Computed values

Calculations on a K-on-Sr substitution (KSr) in perovskite strontium hafnium sulfide (1/8 substitution) with DFT-LDA (remark: doubtful: it includes the strain energy of another functional's geometry) yield a substitutional energy of 3.33 eV.

Calculations on Zn substituting for Pd in Ca2PtPd [P4/mmm] (1 in 8) with DFT (PBEsol) yield a substitutional energy of 0.63 eV.

With DFT (PBEsol), we obtain for the (100) surface of MgAg3ZnGa [P21/m] (7.4 Å film) an electron work function of 4.16 eV.

Calculations on NiSn [P63/mmc] with DFT-LDA (remark: doubtful: it includes the strain energy of another functional's geometry) yield an E_form of -0.33 eV atom⁻¹. As measured, NiSn (phase not stated) has a formation enthalpy of -62.7 kJ/mol, or -0.325 eV/atom (298 K).

Calculations on the (100) surface of EuGa4 [I4/mmm] (4.3 Å film) with HSE06 hybrid DFT yield a theoretical band gap Eg of 0.00 eV.

Calculations on the (100) surface of V-phase Sc2AlSi2 (film 19.6 angstroms in thickness) with BLYP yield a density of electronic states g(E) within roughly 0.2 eV on either side of the Fermi level of 0.465 states/eV per atom.

With DFT (PBEsol), we obtain for a neutral missing Mo atom (VMo) (site 2 of 2) in Mo2Rh5Co [Amm2] (32-atom host supercell, chemical potentials taken from the elemental phases) (remark: doubtful) a defect formation energy of 2.81 eV.

With HSE06 hybrid DFT, we obtain for the (110) surface of Zn3S2Se [Cmc21] (film 7.6 angstroms in thickness) a theoretical band gap Eg of 3.56 eV.

Calculations on K4ZnP2 [R-3m] with revTPSS yield an E_form of -0.39 eV atom⁻¹.

With r2SCAN meta-GGA, we obtain for a neutral missing Bi atom (VBi) (5-fold site) in CuHf2Bi3 [P-4m2] (24-atom supercell) a density of electronic states g(E) within roughly 0.4 eV on either side of the Fermi level of 0.496 states/eV per atom.

Calculations on the (100) surface of ThCr2Si2-type SrCo2Si2 [I4/mmm] (7.8 Å film) with mBEEF yield an electron work function of 3.90 eV.

With r2SCAN meta-GGA, we obtain for a Ti-on-Ni substitution (TiNi) in perovskite LaNiO3 [R-3c] (1/8 substitution) a density of electronic states g(E) within roughly 0.4 eV on either side of the Fermi level of 0.074 states/eV per atom, a spin polarisation of the electronic states near the Fermi level of 82.09 %, a net spin magnetic moment per cell of 8 Bohr magnetons and a maximum local spin moment of 1.407 Bohr magnetons.

With HISS, we obtain for the (010) surface of NbRu3Ni2Al4 [Amm2] (6.3 Å film) a density of electronic states g(E) within roughly 0.2 eV on either side of the Fermi level of 0.442 states/eV per atom.

With DFT (PBEsol), we obtain for ZnReF6 [R-3] a maximum local spin moment of 1.709 Bohr magnetons.

With r2SCAN+rVV10, we obtain for the (001) surface of iron metagermanate clinopyroxene [C2/c] (film 5.0 angstroms in thickness) an ionization potential of 4.89 eV.

Calculations on a Te-on-Mg substitution (TeMg) in rocksaline MgMoN2 (1/8 substitution) with DFT (PBEsol) yield a substitutional energy of 8.83 eV.

Calculations on LaRhAsF [P4/nmm] with PET-MAD-S 1.6 (machine-learned potential) (remark: without LO-TO splitting) yield a highest phonon wavenumber at q = 0 (without LO–TO splitting) of 250 1/cm.

With DFT-LDA, we obtain for BaSr2Fe2SnO9 [P-3m1] (remark: doubtful: it includes the strain energy of another functional's geometry) an excess enthalpy over a mechanical mixture of P-3m1 Sr3Fe2SnO9 and P-3m1 Ba3Fe2SnO9 of 6.676 meV/atom.

Calculations on a neutral missing Ti atom (VTi) in zinc orthotitanate [Imma] (28-atom supercell) with DD-RSH-CAM yield a theoretical energy separation between the highest filled and lowest empty states of 0.000 eV, a net spin magnetic moment per cell of 4 Bohr magnetons and a maximum local spin moment of 0.780 Bohr magnetons.

With HSE06 hybrid DFT, we obtain for the (100) surface of LaMn2SiN [Cmcm] (film 7.6 angstroms in thickness) (remark: not the ground state; doubtful) an electron work function of 3.33 eV.

Calculations on the (110) surface of ScAuAg [P4/mmm] (film 9.9 angstroms in thickness) with r2SCAN+SOC yield a density of electronic states g(E) within roughly 0.2 eV on either side of the Fermi level of 0.556 states/eV per atom.

Calculations on Au3Cu2Ge [P4/mmm] with r2SCAN meta-GGA yield an E_form of 0.06 eV atom⁻¹.

With r2SCAN meta-GGA, we obtain for the neutral Ca self-interstitial (Ca_i) in BaCaZnS3 [Cmcm] (36-atom supercell) a maximum host-atom displacement of 0.541 Å.

Calculations on a neutral Ru-on-Ti antisite in Ti2Ru3IrAl2 [P4/mmm] (32-atom cell, from the pure elements) with PET-OMat-S (machine-learned potential) yield a defect formation energy of 2.64 eV.

Calculations on a Se-on-S substitution (SeS) in Sc2BiS [R-3m] (1/7 substitution) with r2SCAN-L yield a density of electronic states g(E) within roughly 0.4 eV on either side of the Fermi level of 0.513 states/eV per atom.

Calculations on the (010) surface of Mg2GeO4 [Pbam] (13.5 Å film) with TASK yield an ionization potential of 6.48 eV.

Calculations on the (100) surface of MgZn2S3 [Cmc21] (film 11.6 angstroms in thickness) with MACE-MPA-0 (machine-learned potential) yield a surface energy γ of 0.35 J m-2.

With vdW-DF-cx, we obtain for a sheet of Sn3Se4 [R-3m] (1 layer) (remark: doubtful) a density of electronic states g(E) within roughly 0.2 eV on either side of the Fermi level of 0.479 states/eV per atom.

Calculations on the (100) surface of Cs2NiCl5 [I4mm] (film 14.4 angstroms in thickness) with r2SCAN meta-GGA yield a surface energy γ of 0.14 J m-2.

Calculations on the (0001) surface of D024 ZrPt3 (film 11.5 angstroms in thickness) with PET-OMAD-S (machine-learned potential) yield a surface energy γ of 1.86 J m-2.

With SCAN+rVV10, we obtain for YRuPdSi2 [I-4m2] a density of electronic states g(E) within roughly 0.4 eV on either side of the Fermi level of 0.389 states/eV per atom.

With vdW-DF2, we obtain for Fr2RbLuF6 [Fm-3m] an electron band mass of 0.41 m_0.